Calculated properties

HSE gives the lithium zinc nitride LiZnN [No. 215] (remark: doubtful: it includes the strain energy of another functional's geometry) a total energy with respect to the F$\bar{4}$3m-ordered phase of 75.42 meV atom⁻¹.